{"formula": "dissociation step CHCHCHCC(a) → CHCHCH(a) + C2(a) on the Si-terminated (10-11) slab of hexagonal MoSi2", "xc": "rev-vdW-DF2", "C–C distance at the transition state (breaking bond) [Å]": 2.33, "rigid-slab imaginary frequency at the first-order saddle point, given as a positive number [1/cm]": 270, "Q_ads^TS (Bader, net) [e]": -4.46, "ZPE difference between transition state and initial state [eV]": -0.13}
{"formula": "the reaction CH3C(CH)(O)O* → CH3C(O)O* + CH* on Ru(10-11)", "xc": "rev-vdW-DF2", "C–C distance at the transition state (breaking bond) [Å]": 1.90, "rigid-slab imaginary frequency at the first-order saddle point, given as a positive number [1/cm]": 439, "Q_ads^TS (Bader, net) [e]": -1.25, "ZPE difference between transition state and initial state [eV]": -0.05}
{"formula": "C2H2_ad → 2 CH_ad on Rh(111)", "xc": "rev-vdW-DF2", "C–C distance at the transition state (breaking bond) [Å]": 2.31, "rigid-slab imaginary frequency at the first-order saddle point, given as a positive number [1/cm]": 226, "Q_ads^TS (Bader, net) [e]": -0.46, "ZPE difference between transition state and initial state [eV]": -0.06}
{"formula": "elementary step CH2C(O)CHCHCHCHCH* + * → CH2C(O)CHCHCH* + C2H2* on Mo(110)", "xc": "rev-vdW-DF2", "C–C distance at the transition state (breaking bond) [Å]": 1.87, "rigid-slab imaginary frequency at the first-order saddle point, given as a positive number [1/cm]": 293, "Q_ads^TS (Bader, net) [e]": -2.74, "ZPE difference between transition state and initial state [eV]": -0.08}
{"formula": "elementary step CCH2CH2CCCH2CHC* + * → CH2CCCH2CHC* + CH2C* on Ir(211)", "xc": "rev-vdW-DF2", "C–C distance at the transition state (breaking bond) [Å]": 2.58, "rigid-slab imaginary frequency at the first-order saddle point, given as a positive number [1/cm]": 340, "Q_ads^TS (Bader, net) [e]": -0.83, "ZPE difference between transition state and initial state [eV]": -0.15}
{"formula": "elementary step CCCC* → 2C2* on silicon-terminated PtSi(011) (indexed with b < a < c)", "xc": "rev-vdW-DF2", "C–C distance at the transition state (breaking bond) [Å]": 2.15, "rigid-slab imaginary frequency at the first-order saddle point, given as a positive number [1/cm]": 326, "Q_ads^TS (Bader, net) [e]": -2.45, "ZPE difference between transition state and initial state [eV]": -0.09}
{"formula": "decomposition of adsorbed CCCC to adsorbed CCC and adsorbed atomic carbon over the Si-terminated (011) surface of MnP-structured RhSi (lattice constants b < a < c)", "xc": "rev-vdW-DF2", "C–C distance at the transition state (breaking bond) [Å]": 2.24, "rigid-slab imaginary frequency at the first-order saddle point, given as a positive number [1/cm]": 192, "Q_ads^TS (Bader, net) [e]": -3.07, "ZPE difference between transition state and initial state [eV]": -0.06}
{"formula": "the reaction CH2CH* → CH2* + CH* on Al-terminated θ-CuAl2(001)", "xc": "rev-vdW-DF2", "C–C distance at the transition state (breaking bond) [Å]": 2.25, "rigid-slab imaginary frequency at the first-order saddle point, given as a positive number [1/cm]": 427, "Q_ads^TS (Bader, net) [e]": -2.62, "ZPE difference between transition state and initial state [eV]": -0.10}
{"formula": "the reaction CCCC* → 2 C2* on Ni/Si-terminated NiSi(111)", "xc": "rev-vdW-DF2", "remark": "the saddle has no imaginary mode on a rigid slab", "C–C distance at the transition state (breaking bond) [Å]": 2.36, "Q_ads^TS (Bader, net) [e]": -3.86, "ZPE difference between transition state and initial state [eV]": -0.09}
{"formula": "elementary step CHCO* + * → CH* + CO* on Ni(111)", "xc": "rev-vdW-DF2", "C–C distance at the transition state (breaking bond) [Å]": 1.80, "rigid-slab imaginary frequency at the first-order saddle point, given as a positive number [1/cm]": 301, "Q_ads^TS (Bader, net) [e]": -0.68, "ZPE difference between transition state and initial state [eV]": -0.04}
{"formula": "reaction (Cp)* → CHCHCHCHCH* on Si-terminated TaSi2(10-12)", "xc": "rev-vdW-DF2", "C–C distance at the transition state (breaking bond) [Å]": 2.30, "rigid-slab imaginary frequency at the first-order saddle point, given as a positive number [1/cm]": 352, "Q_ads^TS (Bader, net) [e]": -1.72, "ZPE difference between transition state and initial state [eV]": -0.10}
{"formula": "reaction cyclo[C(CHC)CCCHCH]* → cyclo[CCCCHCH]* + CHC* on Al-terminated RuAl(100)", "xc": "rev-vdW-DF2", "C–C distance at the transition state (breaking bond) [Å]": 2.37, "rigid-slab imaginary frequency at the first-order saddle point, given as a positive number [1/cm]": 141, "Q_ads^TS (Bader, net) [e]": -4.61, "ZPE difference between transition state and initial state [eV]": -0.08}
{"formula": "dissociation of adsorbed C2H6 into 2 adsorbed CH3 on the Co/Si-terminated CoSi(100) surface", "xc": "rev-vdW-DF2", "C–C distance at the transition state (breaking bond) [Å]": 2.06, "rigid-slab imaginary frequency at the first-order saddle point, given as a positive number [1/cm]": 549, "Q_ads^TS (Bader, net) [e]": -0.15, "ZPE difference between transition state and initial state [eV]": -0.07}
{"formula": "CCCCC* → CCCC* + C* on Al/Ni-terminated NiAl(110)", "xc": "rev-vdW-DF2", "C–C distance at the transition state (breaking bond) [Å]": 2.02, "rigid-slab imaginary frequency at the first-order saddle point, given as a positive number [1/cm]": 358, "Q_ads^TS (Bader, net) [e]": -3.42, "ZPE difference between transition state and initial state [eV]": -0.03}
{"formula": "reaction C2H2* → 2 CH* on Si-terminated C54-TiSi2(111)", "xc": "rev-vdW-DF2", "C–C distance at the transition state (breaking bond) [Å]": 2.08, "rigid-slab imaginary frequency at the first-order saddle point, given as a positive number [1/cm]": 325, "Q_ads^TS (Bader, net) [e]": -2.72, "ZPE difference between transition state and initial state [eV]": -0.10}
{"formula": "reaction CCHCHCHCHC* → CHCHCHC* + CHC* on Ru/Si-terminated CsCl-type RuSi(110)", "xc": "rev-vdW-DF2", "C–C distance at the transition state (breaking bond) [Å]": 2.25, "rigid-slab imaginary frequency at the first-order saddle point, given as a positive number [1/cm]": 289, "Q_ads^TS (Bader, net) [e]": -2.70, "ZPE difference between transition state and initial state [eV]": -0.10}